Relaxed structures from a DFT study of Co substituting for W at the coincidence interface of tetragonal WSi2(110) with Ti-terminated TiN(111)

They can include metastable forms and reference structures, such as a clean host or a free molecule. Learned potentials proposed many of the starting structures, and made any amorphous part.

A periodic cell (CoN27Si48Ti36W23), relaxed in r2SCAN with the first 30 atoms held:
135
Lattice="9.0291 0 0 4.4596 7.8509 0 1.1133 0.648 23.2139" pbc="T T T"
N 1.393 0.815 18.825
N 4.409 0.815 18.827
N 7.416 0.819 18.832
N 2.883 3.438 18.827
N 5.902 3.44 18.822
N 8.902 3.415 18.766
N 4.371 6.05 18.832
N 7.362 6.061 18.766
N 10.405 6.061 18.758
Ti 8.887 5.177 19.726
Ti 10.403 2.574 19.937
Ti 7.372 7.781 19.937
Ti 4.415 2.574 20.029
Ti 7.415 2.587 19.98
Ti 5.908 5.177 19.98
Ti 11.872 5.18 19.973
Ti 10.364 7.771 19.973
Ti 13.375 7.789 20.056
Si 8.938 2.495 22.19
Si 11.162 3.832 22.215
Si 6.611 3.853 22.22
Si 6.58 6.546 22.19
Si 11.195 6.52 22.194
Si 8.841 7.819 22.215
W 6.651 1.257 22.339
W 4.374 5.169 22.339
W 8.888 5.178 22.281
W 2.152 1.257 22.361
Si 4.374 2.55 22.499
Si 13.404 7.806 22.52
Si 6.667 1.262 1.341
W 8.914 2.57 1.348
Si 6.659 3.881 1.301
Si 11.163 3.877 1.342
Si 4.386 5.181 1.342
Si 8.891 5.18 1.298
W 6.633 6.489 1.348
Si 8.881 7.798 1.342
Si 2.138 1.249 1.398
W 4.416 2.575 1.374
W 11.132 6.484 1.378
Si 13.413 7.812 1.407
W 1.03 0.605 3.643
W 5.544 0.603 3.63
Si 3.291 1.921 3.639
Si 7.799 1.925 3.627
Si 5.524 3.22 3.635
Si 10.026 3.22 3.625
W 3.258 4.53 3.63
W 7.773 4.529 3.626
Si 5.521 5.839 3.627
Si 10.019 5.837 3.638
Si 7.747 7.135 3.625
Si 12.258 7.14 3.64
Si 2.151 1.257 5.902
Si 6.658 1.257 5.911
W 4.402 2.568 5.897
W 8.916 2.566 5.905
Si 6.655 3.879 5.896
Si 11.171 3.878 5.913
Si 4.377 5.176 5.911
Si 8.881 5.174 5.91
W 6.63 6.493 5.905
W 11.143 6.491 5.894
Si 8.885 7.807 5.913
Si 13.404 7.808 5.915
Si 12.247 7.134 8.15
W 1.056 0.621 8.179
W 5.546 0.599 8.164
Si 3.289 1.921 8.183
Si 7.782 1.92 8.209
Si 5.51 3.213 8.186
Si 10.046 3.219 8.213
W 3.255 4.535 8.163
W 7.744 4.513 8.182
Si 5.508 5.828 8.209
Si 10.036 5.848 8.161
Si 7.756 7.154 8.213
Co 4.397 2.566 10.043
Si 13.371 7.788 10.248
Si 8.911 5.193 10.268
W 8.914 2.575 10.423
W 6.637 6.487 10.423
W 11.137 6.488 10.413
Si 6.646 1.248 10.586
Si 2.166 1.266 10.588
Si 6.547 3.816 10.58
Si 11.299 3.82 10.576
Si 4.364 5.168 10.586
Si 8.898 7.949 10.578
Ti 4.399 2.565 12.629
Ti 8.881 5.174 12.731
Ti 13.399 7.804 12.714
Ti 10.416 2.55 12.792
Ti 7.405 2.562 12.791
Ti 5.88 5.181 12.791
Ti 11.919 5.189 12.806
Ti 7.357 7.804 12.793
Ti 10.393 7.808 12.807
N 2.921 1.705 13.925
N 5.888 1.706 13.924
N 8.916 1.69 13.936
N 4.388 4.284 13.924
N 7.386 4.304 13.915
N 10.415 4.304 13.903
N 5.869 6.925 13.936
N 8.882 6.937 13.904
N 11.899 6.93 13.938
Ti 1.394 0.816 15.118
Ti 4.405 0.83 15.119
Ti 7.428 0.815 15.125
Ti 2.892 3.428 15.119
Ti 5.887 3.431 15.118
Ti 8.906 3.445 15.096
Ti 7.39 6.049 15.095
Ti 4.372 6.064 15.126
Ti 10.386 6.05 15.1
N 8.892 5.18 16.334
N 4.4 2.566 16.38
N 7.402 2.553 16.363
N 10.421 2.552 16.363
N 5.871 5.182 16.364
N 11.915 5.183 16.363
N 7.362 7.807 16.363
N 10.387 7.807 16.362
N 13.388 7.797 16.37
Ti 2.909 1.698 17.638
Ti 8.921 1.696 17.606
Ti 7.374 4.296 17.57
Ti 10.422 4.302 17.571
Ti 5.875 6.926 17.606
Ti 8.884 6.945 17.571
Ti 11.883 6.921 17.613
Ti 5.901 1.692 17.653
Ti 4.382 4.301 17.652

A periodic cell (CoN27Si48Ti36W23, net moment 1 μB), relaxed in r2SCAN with the first 30 atoms held:
135
Lattice="9.0291 0 0 4.4596 7.8509 0 1.1133 0.648 23.2139" pbc="T T T"
N 1.393 0.815 18.825
N 4.409 0.815 18.827
N 7.416 0.819 18.832
N 2.883 3.438 18.827
N 5.902 3.44 18.822
N 8.902 3.415 18.766
N 4.371 6.05 18.832
N 7.362 6.061 18.766
N 10.405 6.061 18.758
Ti 8.887 5.177 19.726
Ti 10.403 2.574 19.937
Ti 7.372 7.781 19.937
Ti 4.415 2.574 20.029
Ti 7.415 2.587 19.98
Ti 5.908 5.177 19.98
Ti 11.872 5.18 19.973
Ti 10.364 7.771 19.973
Ti 13.375 7.789 20.056
Si 8.938 2.495 22.19
Si 11.162 3.832 22.215
Si 6.611 3.853 22.22
Si 6.58 6.546 22.19
Si 11.195 6.52 22.194
Si 8.841 7.819 22.215
W 6.651 1.257 22.339
W 4.374 5.169 22.339
W 8.888 5.178 22.281
W 2.152 1.257 22.361
Si 4.374 2.55 22.499
Si 13.404 7.806 22.52
Si 6.663 1.264 1.339
W 8.911 2.573 1.349
Si 6.656 3.883 1.298
Si 11.161 3.88 1.34
Si 4.382 5.183 1.338
Si 8.887 5.182 1.293
W 6.63 6.491 1.349
Si 8.879 7.802 1.338
Si 2.135 1.252 1.396
W 4.413 2.578 1.377
W 11.13 6.487 1.378
Si 13.411 7.815 1.403
W 1.024 0.611 3.64
W 5.537 0.607 3.635
Si 3.288 1.927 3.64
Si 7.794 1.93 3.623
Si 5.515 3.223 3.636
Si 10.02 3.224 3.62
W 3.253 4.536 3.635
W 7.767 4.532 3.624
Si 5.516 5.843 3.62
Si 10.015 5.842 3.628
Si 7.74 7.139 3.618
Si 12.251 7.144 3.631
Si 2.146 1.267 5.897
Si 6.641 1.263 5.905
W 4.393 2.575 5.913
W 8.908 2.573 5.91
Si 6.644 3.884 5.889
Si 11.173 3.886 5.909
Si 4.368 5.179 5.913
Si 8.874 5.181 5.885
W 6.621 6.5 5.902
W 11.134 6.497 5.895
Si 8.876 7.818 5.914
Si 13.395 7.813 5.892
W 1.028 0.622 8.147
W 7.751 4.53 8.149
Si 10.025 5.847 8.136
Si 12.235 7.15 8.123
W 5.504 0.606 8.212
Si 3.264 1.925 8.236
Si 7.774 1.923 8.191
Si 5.512 3.227 8.231
Si 10.032 3.231 8.195
W 3.277 4.548 8.216
Si 5.514 5.859 8.191
Si 7.726 7.143 8.188
Si 8.87 5.222 10.245
Co 6.622 6.501 10.215
Si 13.356 7.806 10.21
W 4.389 2.578 10.447
W 8.901 2.583 10.395
W 11.121 6.498 10.37
Si 2.063 1.167 10.536
Si 11.142 3.921 10.539
Si 6.672 3.95 10.503
Si 8.876 7.775 10.53
Si 6.69 1.214 10.557
Si 4.364 5.282 10.559
Ti 7.373 2.583 12.742
Ti 10.444 2.552 12.75
Ti 5.875 5.142 12.733
Ti 8.922 5.141 12.718
Ti 7.4 7.833 12.736
Ti 13.376 7.822 12.678
Ti 11.917 5.169 12.798
Ti 10.369 7.815 12.794
Ti 4.406 2.564 13.008
N 5.868 6.928 13.846
N 8.918 1.694 13.899
N 7.396 4.305 13.906
N 10.413 4.298 13.919
N 8.884 6.916 13.9
N 11.896 6.927 13.908
N 2.887 1.666 13.956
N 5.931 1.681 13.967
N 4.399 4.332 13.954
Ti 1.417 0.803 15.107
Ti 7.421 0.815 15.124
Ti 8.906 3.434 15.075
Ti 4.386 6.045 15.117
Ti 7.384 6.054 15.056
Ti 10.388 6.052 15.089
Ti 4.407 0.793 15.158
Ti 2.873 3.435 15.158
Ti 5.917 3.445 15.158
N 8.892 5.176 16.325
N 7.417 2.548 16.365
N 10.41 2.544 16.359
N 4.402 2.564 16.406
N 5.879 5.195 16.358
N 11.916 5.193 16.361
N 7.353 7.792 16.359
N 10.4 7.796 16.367
N 13.392 7.795 16.363
Ti 2.906 1.694 17.645
Ti 8.923 1.694 17.603
Ti 7.374 4.298 17.568
Ti 10.423 4.301 17.573
Ti 5.874 6.926 17.603
Ti 8.882 6.942 17.566
Ti 11.886 6.919 17.613
Ti 5.903 1.69 17.659
Ti 4.382 4.303 17.657

A periodic cell (CoN27Si48Ti36W23, net moment 0.8 μB), relaxed in r2SCAN with the first 30 atoms held:
135
Lattice="9.0291 0 0 4.4596 7.8509 0 1.1133 0.648 23.2139" pbc="T T T"
N 1.393 0.815 18.825
N 4.409 0.815 18.827
N 7.416 0.819 18.832
N 2.883 3.438 18.827
N 5.902 3.44 18.822
N 8.902 3.415 18.766
N 4.371 6.05 18.832
N 7.362 6.061 18.766
N 10.405 6.061 18.758
Ti 8.887 5.177 19.726
Ti 10.403 2.574 19.937
Ti 7.372 7.781 19.937
Ti 4.415 2.574 20.029
Ti 7.415 2.587 19.98
Ti 5.908 5.177 19.98
Ti 11.872 5.18 19.973
Ti 10.364 7.771 19.973
Ti 13.375 7.789 20.056
Si 8.938 2.495 22.19
Si 11.162 3.832 22.215
Si 6.611 3.853 22.22
Si 6.58 6.546 22.19
Si 11.195 6.52 22.194
Si 8.841 7.819 22.215
W 6.651 1.257 22.339
W 4.374 5.169 22.339
W 8.888 5.178 22.281
W 2.152 1.257 22.361
Si 4.374 2.55 22.499
Si 13.404 7.806 22.52
Si 6.67 1.264 1.337
W 8.918 2.573 1.347
Si 6.663 3.883 1.298
Si 11.168 3.88 1.339
Si 4.39 5.183 1.337
Si 8.894 5.181 1.292
W 6.638 6.491 1.347
Si 8.885 7.801 1.339
Si 2.143 1.252 1.397
W 4.42 2.578 1.375
W 11.136 6.487 1.378
Si 13.419 7.815 1.402
W 1.039 0.61 3.64
W 5.552 0.609 3.63
Si 3.302 1.927 3.641
Si 7.808 1.93 3.62
Si 5.531 3.224 3.637
Si 10.034 3.224 3.618
W 3.267 4.534 3.63
W 7.781 4.534 3.624
Si 5.53 5.843 3.62
Si 10.029 5.842 3.628
Si 7.755 7.14 3.618
Si 12.266 7.144 3.629
Si 2.164 1.265 5.9
Si 6.666 1.267 5.903
W 4.415 2.575 5.912
W 8.928 2.573 5.9
Si 6.668 3.886 5.898
Si 11.189 3.883 5.905
Si 4.389 5.179 5.903
Si 8.893 5.181 5.889
W 6.643 6.5 5.9
W 11.156 6.498 5.89
Si 8.898 7.819 5.905
Si 13.417 7.815 5.894
Si 10.057 5.859 8.127
Si 12.26 7.141 8.117
W 1.045 0.614 8.16
W 5.56 0.612 8.184
Si 3.298 1.925 8.235
Si 7.804 1.924 8.187
Si 5.534 3.226 8.237
Si 10.056 3.231 8.185
W 3.274 4.541 8.184
W 7.79 4.539 8.171
Si 5.522 5.843 8.187
Si 7.771 7.156 8.185
Co 11.163 6.502 10.125
Si 13.373 7.789 10.224
Si 8.971 5.227 10.259
W 8.929 2.584 10.385
W 6.652 6.496 10.385
Si 6.726 1.141 10.545
Si 2.116 1.237 10.541
W 4.413 2.574 10.454
Si 6.694 3.901 10.526
Si 11.169 3.97 10.518
Si 4.31 5.293 10.545
Si 8.963 7.759 10.517
Ti 7.376 2.557 12.739
Ti 10.454 2.579 12.744
Ti 8.822 5.139 12.729
Ti 5.862 5.159 12.739
Ti 7.401 7.824 12.744
Ti 13.436 7.826 12.69
Ti 11.913 5.142 12.781
Ti 10.35 7.827 12.781
Ti 4.393 2.563 13.016
N 11.907 6.935 13.847
N 8.919 1.694 13.899
N 7.376 4.298 13.922
N 10.387 4.305 13.903
N 5.874 6.926 13.899
N 8.869 6.913 13.902
N 2.874 1.678 13.974
N 5.923 1.671 13.954
N 4.374 4.333 13.954
Ti 1.399 0.82 15.117
Ti 7.399 0.804 15.118
Ti 8.909 3.43 15.076
Ti 4.348 6.043 15.118
Ti 7.379 6.06 15.076
Ti 10.388 6.051 15.066
Ti 4.404 0.794 15.158
Ti 2.861 3.444 15.159
Ti 5.908 3.444 15.161
N 8.885 5.176 16.325
N 7.41 2.546 16.362
N 10.403 2.546 16.366
N 4.397 2.564 16.407
N 5.869 5.193 16.362
N 11.906 5.196 16.362
N 7.348 7.795 16.366
N 10.394 7.793 16.362
N 13.385 7.795 16.361
Ti 2.904 1.695 17.647
Ti 8.915 1.693 17.604
Ti 7.372 4.295 17.571
Ti 10.421 4.305 17.565
Ti 5.871 6.922 17.604
Ti 8.886 6.943 17.566
Ti 11.884 6.921 17.612
Ti 5.902 1.691 17.657
Ti 4.381 4.303 17.658

A periodic cell (CoN27Si48Ti36W23, net moment 1.7 μB), relaxed in r2SCAN with the first 30 atoms held:
135
Lattice="9.0291 0 0 4.4596 7.8509 0 1.1133 0.648 23.2139" pbc="T T T"
N 1.393 0.815 18.825
N 4.409 0.815 18.827
N 7.416 0.819 18.832
N 2.883 3.438 18.827
N 5.902 3.44 18.822
N 8.902 3.415 18.766
N 4.371 6.05 18.832
N 7.362 6.061 18.766
N 10.405 6.061 18.758
Ti 8.887 5.177 19.726
Ti 10.403 2.574 19.937
Ti 7.372 7.781 19.937
Ti 4.415 2.574 20.029
Ti 7.415 2.587 19.98
Ti 5.908 5.177 19.98
Ti 11.872 5.18 19.973
Ti 10.364 7.771 19.973
Ti 13.375 7.789 20.056
Si 8.938 2.495 22.19
Si 11.162 3.832 22.215
Si 6.611 3.853 22.22
Si 6.58 6.546 22.19
Si 11.195 6.52 22.194
Si 8.841 7.819 22.215
W 6.651 1.257 22.339
W 4.374 5.169 22.339
W 8.888 5.178 22.281
W 2.152 1.257 22.361
Si 4.374 2.55 22.499
Si 13.404 7.806 22.52
Si 6.668 1.255 1.334
W 8.917 2.564 1.347
Si 6.662 3.875 1.293
Si 11.167 3.871 1.337
Si 4.389 5.175 1.336
Si 8.894 5.173 1.289
W 6.637 6.483 1.347
Si 8.886 7.794 1.335
Si 2.142 1.244 1.393
W 4.418 2.571 1.372
W 11.137 6.476 1.374
Si 13.418 7.807 1.399
W 1.038 0.595 3.635
W 5.551 0.592 3.621
Si 3.3 1.909 3.631
Si 7.804 1.913 3.618
Si 5.53 3.208 3.626
Si 10.03 3.208 3.615
W 3.266 4.518 3.636
W 7.778 4.518 3.618
Si 5.53 5.829 3.617
Si 10.024 5.825 3.618
Si 7.755 7.125 3.615
Si 12.267 7.13 3.621
Si 2.168 1.245 5.884
Si 6.652 1.231 5.904
W 4.415 2.546 5.904
W 8.915 2.546 5.899
Si 6.66 3.859 5.877
Si 11.184 3.858 5.907
Si 4.388 5.158 5.905
Si 8.893 5.162 5.875
W 6.648 6.484 5.899
W 11.153 6.474 5.875
Si 8.911 7.8 5.904
Si 13.41 7.79 5.884
W 1.053 0.598 8.138
Co 5.547 0.588 8.062
W 7.769 4.506 8.141
Si 10.049 5.864 8.114
Si 12.224 7.137 8.109
Si 3.319 1.885 8.218
Si 7.793 1.9 8.171
Si 5.527 3.171 8.213
Si 10.053 3.205 8.18
W 3.274 4.505 8.177
Si 5.515 5.818 8.18
Si 7.765 7.136 8.169
Si 8.932 5.19 10.227
Si 13.368 7.772 10.202
W 4.438 2.504 10.428
W 8.91 2.551 10.377
W 6.661 6.481 10.377
W 11.143 6.48 10.353
Si 2.097 1.207 10.548
Si 6.685 3.877 10.519
Si 11.169 3.894 10.515
Si 4.363 5.234 10.536
Si 8.919 7.765 10.545
Si 6.723 1.189 10.594
Ti 8.868 5.19 12.699
Ti 13.395 7.82 12.668
Ti 7.381 2.573 12.773
Ti 10.438 2.567 12.761
Ti 5.875 5.168 12.758
Ti 11.911 5.177 12.791
Ti 7.384 7.827 12.772
Ti 10.367 7.829 12.806
Ti 4.391 2.581 12.987
N 8.915 1.702 13.903
N 7.386 4.314 13.918
N 10.4 4.314 13.905
N 5.87 6.932 13.899
N 8.876 6.935 13.922
N 11.89 6.936 13.906
N 2.88 1.692 13.97
N 5.917 1.696 13.97
N 4.382 4.34 13.962
Ti 1.399 0.83 15.121
Ti 7.412 0.824 15.132
Ti 8.903 3.447 15.075
Ti 4.366 6.056 15.126
Ti 7.383 6.058 15.078
Ti 10.381 6.056 15.088
Ti 4.401 0.81 15.161
Ti 2.868 3.448 15.159
Ti 5.905 3.454 15.16
N 8.888 5.183 16.328
N 4.397 2.571 16.406
N 7.412 2.554 16.366
N 10.405 2.553 16.365
N 5.871 5.199 16.367
N 11.91 5.2 16.366
N 7.35 7.802 16.368
N 10.394 7.802 16.369
N 13.386 7.802 16.367
Ti 2.905 1.698 17.648
Ti 8.919 1.696 17.607
Ti 7.374 4.299 17.572
Ti 10.422 4.303 17.57
Ti 5.872 6.928 17.607
Ti 8.883 6.946 17.573
Ti 11.884 6.924 17.614
Ti 5.902 1.693 17.662
Ti 4.381 4.306 17.661

A periodic cell (CoN27Si48Ti36W23, net moment 1.8 μB), relaxed in r2SCAN with the first 30 atoms held:
135
Lattice="9.0291 0 0 4.4596 7.8509 0 1.1133 0.648 23.2139" pbc="T T T"
N 1.393 0.815 18.825
N 4.409 0.815 18.827
N 7.416 0.819 18.832
N 2.883 3.438 18.827
N 5.902 3.44 18.822
N 8.902 3.415 18.766
N 4.371 6.05 18.832
N 7.362 6.061 18.766
N 10.405 6.061 18.758
Ti 8.887 5.177 19.726
Ti 10.403 2.574 19.937
Ti 7.372 7.781 19.937
Ti 4.415 2.574 20.029
Ti 7.415 2.587 19.98
Ti 5.908 5.177 19.98
Ti 11.872 5.18 19.973
Ti 10.364 7.771 19.973
Ti 13.375 7.789 20.056
Si 8.938 2.495 22.19
Si 11.162 3.832 22.215
Si 6.611 3.853 22.22
Si 6.58 6.546 22.19
Si 11.195 6.52 22.194
Si 8.841 7.819 22.215
W 6.651 1.257 22.339
W 4.374 5.169 22.339
W 8.888 5.178 22.281
W 2.152 1.257 22.361
Si 4.374 2.55 22.499
Si 13.404 7.806 22.52
Si 6.663 1.261 1.335
W 8.91 2.571 1.344
Si 6.656 3.879 1.297
Si 11.161 3.876 1.335
Si 4.383 5.179 1.335
Si 8.888 5.178 1.292
W 6.632 6.485 1.344
Si 8.878 7.798 1.335
Si 2.135 1.248 1.395
W 4.412 2.573 1.377
W 11.131 6.484 1.378
Si 13.414 7.812 1.402
W 1.026 0.604 3.635
W 5.538 0.601 3.627
Si 3.286 1.919 3.643
Si 7.794 1.921 3.613
Si 5.514 3.216 3.634
Si 10.023 3.217 3.612
W 3.253 4.528 3.627
W 7.767 4.527 3.631
Si 5.515 5.837 3.614
Si 10.016 5.836 3.624
Si 7.743 7.136 3.612
Si 12.255 7.139 3.631
Si 2.132 1.248 5.922
Si 6.65 1.257 5.894
W 4.385 2.559 5.912
W 8.911 2.559 5.897
Si 6.643 3.873 5.891
Si 11.168 3.869 5.897
Si 4.371 5.172 5.894
Si 8.879 5.175 5.886
W 6.62 6.494 5.897
W 11.147 6.495 5.887
Si 8.875 7.81 5.897
Si 13.414 7.814 5.9
Co 1.024 0.604 8.06
W 7.756 4.522 8.146
Si 10.026 5.843 8.122
Si 12.225 7.123 8.106
W 5.538 0.611 8.168
Si 3.269 1.91 8.227
Si 7.8 1.915 8.171
Si 5.513 3.216 8.223
Si 10.032 3.19 8.174
W 3.26 4.525 8.169
Si 5.511 5.847 8.171
Si 7.722 7.158 8.173
Si 13.441 7.83 10.095
Si 8.922 5.201 10.229
W 4.378 2.555 10.436
W 8.93 2.566 10.374
W 6.636 6.508 10.374
W 11.153 6.498 10.35
Si 6.672 3.89 10.505
Si 11.152 3.91 10.528
Si 8.902 7.777 10.528
Si 2.078 1.216 10.609
Si 6.727 1.19 10.556
Si 4.351 5.273 10.556
Ti 13.41 7.81 12.63
Ti 8.879 5.172 12.695
Ti 7.385 2.567 12.752
Ti 10.452 2.568 12.782
Ti 5.874 5.162 12.751
Ti 11.921 5.177 12.794
Ti 7.392 7.827 12.782
Ti 10.384 7.816 12.795
Ti 4.408 2.571 12.997
N 8.921 1.694 13.893
N 7.392 4.307 13.911
N 10.41 4.315 13.911
N 5.875 6.928 13.894
N 8.889 6.927 13.911
N 11.906 6.935 13.898
N 2.89 1.687 13.975
N 5.932 1.686 13.962
N 4.392 4.333 13.962
Ti 1.402 0.821 15.12
Ti 7.423 0.821 15.122
Ti 8.911 3.443 15.073
Ti 4.376 6.055 15.122
Ti 7.392 6.055 15.072
Ti 10.388 6.052 15.083
Ti 4.411 0.805 15.163
Ti 2.876 3.445 15.163
Ti 5.915 3.448 15.158
N 8.892 5.18 16.326
N 10.409 2.55 16.365
N 4.404 2.568 16.407
N 7.417 2.55 16.363
N 5.877 5.196 16.364
N 11.915 5.199 16.366
N 7.354 7.798 16.365
N 10.401 7.799 16.366
N 13.39 7.799 16.366
Ti 2.906 1.696 17.649
Ti 8.921 1.694 17.604
Ti 7.375 4.297 17.569
Ti 10.423 4.304 17.57
Ti 5.874 6.926 17.604
Ti 8.886 6.945 17.571
Ti 11.887 6.923 17.613
Ti 5.904 1.691 17.66
Ti 4.383 4.305 17.66

A periodic cell (CoN27Si48Ti36W23, net moment 1.8 μB), relaxed in r2SCAN with the first 30 atoms held:
135
Lattice="9.0291 0 0 4.4596 7.8509 0 1.1133 0.648 23.2139" pbc="T T T"
N 1.393 0.815 18.825
N 4.409 0.815 18.827
N 7.416 0.819 18.832
N 2.883 3.438 18.827
N 5.902 3.44 18.822
N 8.902 3.415 18.766
N 4.371 6.05 18.832
N 7.362 6.061 18.766
N 10.405 6.061 18.758
Ti 8.887 5.177 19.726
Ti 10.403 2.574 19.937
Ti 7.372 7.781 19.937
Ti 4.415 2.574 20.029
Ti 7.415 2.587 19.98
Ti 5.908 5.177 19.98
Ti 11.872 5.18 19.973
Ti 10.364 7.771 19.973
Ti 13.375 7.789 20.056
Si 8.938 2.495 22.19
Si 11.162 3.832 22.215
Si 6.611 3.853 22.22
Si 6.58 6.546 22.19
Si 11.195 6.52 22.194
Si 8.841 7.819 22.215
W 6.651 1.257 22.339
W 4.374 5.169 22.339
W 8.888 5.178 22.281
W 2.152 1.257 22.361
Si 4.374 2.55 22.499
Si 13.404 7.806 22.52
Si 6.67 1.263 1.334
W 8.918 2.57 1.344
Si 6.664 3.882 1.296
Si 11.167 3.878 1.336
Si 4.389 5.181 1.334
Si 8.892 5.179 1.292
W 6.636 6.492 1.344
Si 8.884 7.8 1.336
Si 2.142 1.25 1.396
W 4.42 2.577 1.376
W 11.135 6.485 1.379
Si 13.418 7.814 1.403
W 1.038 0.607 3.646
W 5.55 0.606 3.627
Si 3.303 1.926 3.638
Si 7.803 1.927 3.614
Si 5.53 3.222 3.638
Si 10.033 3.223 3.611
W 3.265 4.532 3.627
W 7.778 4.53 3.618
Si 5.527 5.837 3.614
Si 10.024 5.838 3.628
Si 7.755 7.136 3.611
Si 12.263 7.141 3.627
Si 2.167 1.264 5.897
Si 6.665 1.265 5.895
W 4.422 2.576 5.912
W 8.924 2.572 5.896
Si 6.678 3.889 5.912
Si 11.182 3.878 5.896
Si 4.39 5.175 5.895
Si 8.875 5.168 5.893
W 6.642 6.493 5.896
W 11.142 6.488 5.886
Si 8.893 7.812 5.896
Si 13.41 7.807 5.894
W 1.048 0.613 8.143
Co 7.782 4.532 8.067
Si 10.06 5.857 8.112
Si 12.26 7.138 8.114
W 5.545 0.609 8.169
Si 3.29 1.917 8.226
Si 7.801 1.947 8.174
Si 5.534 3.223 8.223
Si 10.03 3.223 8.17
W 3.267 4.524 8.168
Si 5.544 5.824 8.174
Si 7.754 7.133 8.17
Si 8.856 5.157 10.127
Si 13.369 7.783 10.206
W 4.426 2.577 10.433
W 8.903 2.585 10.373
W 6.642 6.469 10.373
W 11.121 6.475 10.351
Si 2.097 1.223 10.529
Si 11.147 3.916 10.528
Si 8.908 7.76 10.528
Si 6.716 1.198 10.555
Si 6.693 3.898 10.577
Si 4.357 5.249 10.554
Ti 8.867 5.167 12.661
Ti 13.395 7.803 12.667
Ti 7.372 2.563 12.779
Ti 10.437 2.56 12.756
Ti 5.865 5.152 12.779
Ti 11.904 5.168 12.795
Ti 7.378 7.819 12.755
Ti 10.367 7.806 12.795
Ti 4.396 2.565 12.995
N 8.917 1.691 13.896
N 7.386 4.304 13.917
N 10.397 4.305 13.903
N 5.87 6.925 13.896
N 8.874 6.921 13.903
N 11.89 6.926 13.904
N 2.879 1.68 13.966
N 5.917 1.678 13.966
N 4.378 4.325 13.966
Ti 1.398 0.819 15.115
Ti 7.411 0.815 15.128
Ti 8.905 3.442 15.072
Ti 4.364 6.048 15.129
Ti 10.377 6.045 15.078
Ti 7.388 6.051 15.073
Ti 4.401 0.801 15.158
Ti 2.867 3.439 15.159
Ti 5.906 3.443 15.165
N 8.886 5.177 16.325
N 7.413 2.547 16.366
N 10.404 2.547 16.364
N 4.396 2.564 16.406
N 5.872 5.194 16.366
N 11.907 5.194 16.365
N 7.349 7.796 16.364
N 10.393 7.795 16.365
N 13.386 7.796 16.366
Ti 2.904 1.695 17.647
Ti 8.919 1.693 17.605
Ti 7.372 4.295 17.571
Ti 10.42 4.303 17.569
Ti 5.872 6.926 17.605
Ti 8.883 6.943 17.57
Ti 11.884 6.921 17.613
Ti 5.901 1.691 17.661
Ti 4.381 4.303 17.661
